Computed values

With MACE-MPA-0 (machine-learned potential), we obtain for Ba3CaPb2O9 [P-3m1] a formation energy from the elements of -1.9 eV atom⁻¹.